Sr$_2$Cu$_2$TeO$_6$Br$_2$ [P2$_1$/c], 300 K
functional: DFT-r2SCAN
cutoff frequency for 50% of the phonon heat transport: 42 cm^-1
cutoff frequency for 90% of the phonon heat transport: 259 cm^-1

SrGeF [R-3m], at 600 K
functional: DFT-r2SCAN
cutoff frequency for 50% of the phonon heat transport: 64 cm^-1
cutoff frequency for 90% of the phonon heat transport: 127 cm^-1

Ca2Ti3O8 [C2/m], at 300 K
functional: DFT-r2SCAN
cutoff frequency for 50% of the phonon heat transport: 67 cm^-1
cutoff frequency for 90% of the phonon heat transport: 244 cm^-1

BiCrTeO$_6$ [P$\bar{3}$1c], 300 K
functional: r2SCAN+U
cutoff frequency for 50% of the phonon heat transport: 67 cm^-1
cutoff frequency for 90% of the phonon heat transport: 318 cm^-1